r2SCAN+rVV10 predicts that the (001) surface of Cs2Ru3Rh3P5 in I-4m2 has a surface energy σ of 0.52 J/m². the learned potential PET-MAD, at its own relaxed structure and not DFT's predicts that Cs2Cu7Te2Se4 in Cmm2 has an equilibrium volume predicted by a machine-learned interatomic potential of 23.29 Å3/atom, a MLFF formation energy at the MLFF-optimized geometry of -0.449 eV/atom and an energy relative to competing phases after MLIP-only relaxation of 19 meV per atom.